First-principles data

Calculations on the reaction Rh(Me-amd)* + O* → Rh* + CH3NC(CH3)(O)NCH3* on Rh(111) (Me-amd: N,N'-dimethylacetamidinate) with rev-vdW-DF2 (remark: the saddle is only one stage's, and another may be higher; the barrier may be too low, as DFT didn't follow the whole path; DFT didn't follow the whole path) yield a r(Rh···N) of the scissile bond in the transition structure of 2.63 Å, a r(C···O) of the newly forming bond in the transition structure of 1.39 Å, a ν_imag of the transition state (magnitude, slab frozen) of 104 1/cm, a net Bader charge on the adsorbate in the activated complex of -0.45 e and a zero-point energy contribution to the forward activation barrier of -0.03 eV.